DFT results

| crystal | case | functional | remark | lowest of the three P normal-mode frequencies in a rigid host [cm⁻¹] | P vib. freq. (fixed host, 2nd highest of 3 modes) [cm⁻¹] | P local vibrational mode (LVM) frequency, highest of three, host frozen [cm⁻¹] |
|---|---|---|---|---|---|---|
| atomic phosphorus on Pd(111) | most favorable site, 1.7 P atoms nm⁻² | rev-vdW-DF2 | - | 247 | 250 | 348 |
| atomic phosphorus occupying a subsurface interstice of the stepped Ru(10-15) facet | 1.0 P/nm², most stable site at a depth of 2.15–4.3 Å | rev-vdW-DF2 | metastable, as a structure with a displaced host atom lies over 1 eV lower | 449 | 506 | 514 |